Q: What does SevenNet-l3i5+D3(BJ) (machine-learned potential) give for yttrium monoaluminate (space group R$\bar{3}$c, No. 167)?
A: The heat of formation is -3.40 eV/atom.
In the lab, YAlO3 (perovskite, Pnma) shows a formation enthalpy of -1813.4 kJ/mol (298 K).

Task: estimate the PBE+D3(BJ) result for Sc1 Te10 V1 (space group Amm2, No. 38).
Answer: heat of formation -0.29 eV/atom

Q: What does DFT-r2SCAN give for InGaSbAs (space group R3m)?
A: The heat of formation is -0.22 eV/atom.

Task: estimate the PBE+rVV10L result for Ge8 Mo2 Ti1 W1 (space group Pm, No. 6) (remark: doubtful: it includes the strain energy of another functional's geometry).
Answer: heat of formation -0.18 eV/atom

Task: estimate the DFT-r2SCAN result for S2 Sc2 Se1 (space group I$\bar{4}$m2, No. 119).
Answer: heat of formation -1.91 eV/atom

Task: estimate the DFT-PBEsol result for Ge4 Hf1 Si4 Ti1 Zr2 (space group C2, No. 5).
Answer: heat of formation -0.59 eV/atom

Q: What does DFT-PBE give for rock-salt TiN (space group Fm-3m) (remark: doubtful: it includes the strain energy of another functional's geometry)?
A: The heat of formation is -1.74 eV/atom.
In experiments on it, the formation enthalpy is -334 kJ/mol.

Q: What does LAK give for Mg6 S1 Se1 Te4 (space group Cm, No. 8) (remark: doubtful: it includes the strain energy of another functional's geometry)?
A: The heat of formation is -0.95 eV/atom.

Task: estimate the PET-OMat-S (machine-learned potential) result for strontium dibromide (space group Pnma, No. 62).
Answer: heat of formation -2.29 eV/atom
Measurements on SrBr2 (P4/n) find a formation enthalpy of -715.9 kJ/mol (298 K).

Task: estimate the DFT-PBEsol result for Ge2 Ni1 Pt1 Ti2 (space group R3m, No. 160).
Answer: heat of formation -0.80 eV/atom

Q: What does DFT-PBEsol give for In3Sn (space group Cmmm)?
A: The heat of formation is 0.00 eV/atom.

Task: estimate the rev-vdW-DF2 result for a two-dimensional (2D) nanosheet of Ge1 S2 Sb2 Te2 (space group R3m, No. 160) (number of layers: 1) (remark: doubtful: it includes the strain energy of another functional's geometry).
Answer: heat of formation -0.12 eV/atom